According to RPBE//PBE0-D3(BJ), the gas-phase reaction CH3CHCCCH2 → CH2CCCH + CH3 (remark: not checked against measurements) has a Δ_rH(298 K) of 320.9 kJ mol⁻¹.

According to B3LYP-D4/C-PCM, the second intermediate in the aqueous cleavage of the Si-Si bond of SiH(OH)-SiH2 in the ring SiH(OH)(SiH2)4 (a cluster model of amorphous silicon) by F⁻ (3 further explicit waters, etchant at 1 mol/L, associative path; at this point: with the bond broken and a new group on the center) has a r(Si–Si_leaving) of 5.149 Å, a length of the new Si-F bond of 1.640 Å and an angle of the new bond relative to the bond to the leaving group of 137 deg.

At the r²SCAN + T-matrix and Boltzmann transport level, the point defect Nb_In in InP (indium phosphide) (q = +2, without phonon-carrier scattering) (remark: this method missed its lab check on dopants that give free carriers; the defect's scattering is probably a little low) shows a κ_L at room temperature with 1 × 10¹⁷ defects/cm³ of 64.0 W/(m K), a lattice component of the thermal conductivity at room temperature with 1 × 10¹⁸ defects per cm³ of 62.3 W/(m K), a lattice thermal conductivity at room temperature for a defect concentration of 1 × 10¹⁹ cm⁻³ of 50.6 W/(m K), a 300 K lattice thermal conductivity at a defect density of 1E20 cm-3 of 24.9 W/(m K) and a κ_lat(300 K) at a defect concentration of 1×10²¹ cm⁻³ of 10.3 W/(m K).

At the LAK on r²SCAN geometries level, a Ga atom (bonded to 4 O; 3.79 Å from the defect) at an O vacancy (charge +2; the missing O was bonded to 1 In and 2 Zn; nearest metals Zn at 2.2 Å, In at 2.4 Å, Zn at 3.0 Å, Ga at 3.1 Å and Ga at 3.2 Å) in low-density amorphous InGaZnO4 (5.24 g/cm³) (remark: such values missed their lab check; a learned potential made the glass) shows a ⁷¹Ga quadrupolar coupling constant C_Q of 20.7 MHz.

According to r²SCAN with HSE06 band edges, the point defect Mg_Al in GaAl7N8 (Cm, no. 8) (ordered compound, not a random alloy, Wyckoff site 2a, 4 × N at d_avg = 1.90 Å) (remark: a further charge may be stable; this method missed its lab check) has a highest stable charge q of 0.00 e and a lowest thermodynamically stable charge state of -1 e.

At the r²SCAN+rVV10 level, wurtzite Al0.75Sc0.25N with Ga on 50% of the cation sites (stress-free, one quasi-random Ga24Sc12Al12N48 cell) shows an effective coordination of Ga atoms of 4.0, an average bond length l_av of Ga of 1.955 Å, an effective coordination of Al atoms of 4.0, an average bond length l_av of Al of 1.900 Å, an effective coordination of Sc atoms of 4.0 and an average bond length l_av of Sc of 2.075 Å.

At the r²SCAN with semicore states level, an O atom (bonded to 1 In and 2 Ga at 1.80 to 2.17 Å) in amorphous 4:2:3 indium-gallium-zinc oxide (quenched structure 2, no defects) (remark: such values missed their lab check; a learned potential made the glass) shows a NQCC C_Q for ¹⁷O of 5.01 MHz.

According to optB88-vdW//PBE0-D3(BJ), the gas-phase reaction cyclo[CH2CH2CH2CH2CHCH] → cyclo[CH2CH2CHCH2CHCH] + H (remark: not checked against measurements) has a Δ_rH(298 K) of 400.9 kJ mol⁻¹.

At the r²SCAN+rVV10 on rescaled rev-vdW-DF2 geometries level, a substitutional magnesium impurity on a host site 2.3 Å below the stepped (321) face of molybdenum (remark: the same calculation in rev-vdW-DF2 missed its lab check on pure metals) shows a formation energy of substitutional Mg on the Mo site (referenced to the elemental solids) of 0.95 eV and a solute segregation energy (zero at the corresponding site 4.0 Å deep, negative where this site is more stable) of 0.10 eV.

At the ωB97M-V//ωB97X-D3(BJ) level, the InI + Br⁻ channel of DEA to gaseous InBrI (remark: not checked against measurements) shows a 0 K thermochemical threshold energy of -1.74 eV.

According to rev-vdW-DF2, the N(CH3)2 adlayer on the Mo/N-terminated β-Mo2N(001) surface (surface cell area 1.08 nm²) (remark: not checked against measurements) has an average formation energy ΔE_form per adsorbed species at 0.9 adsorbates/nm², with gaseous CH4, NH3 and H2 as references of 0.80 eV, an average formation energy ΔE_form per adsorbed species at 1.9 adsorbates/nm², with gaseous CH4, NH3 and H2 as references of 0.80 eV, an average formation energy ΔE_form per adsorbed species at 2.8 adsorbates/nm², with gaseous CH4, NH3 and H2 as references of 0.83 eV, an average formation energy ΔE_form per adsorbed species at 3.7 adsorbates/nm², with gaseous CH4, NH3 and H2 as references of 0.83 eV, an average formation energy ΔE_form per adsorbed species at 4.6 adsorbates/nm², with gaseous CH4, NH3 and H2 as references of 0.93 eV and an average formation energy ΔE_form per adsorbed species at 5.6 adsorbates/nm², with gaseous CH4, NH3 and H2 as references of 1.11 eV.

According to rev-vdW-DF2, hydrogen adatom on NH-precovered iridium (111) (5.8 × 10¹⁴ NH per cm²) (surface cell area 1.03 nm²) has a shortest adsorbate-to-substrate H–Ir bond distance of 1.61 Å.